CdSnO3 [C2/m, monoclinic]
functional: PBEsol
lattice parameter a: 11.98 angstrom
lattice constant b: 3.257 angstrom
c: 7.340 angstrom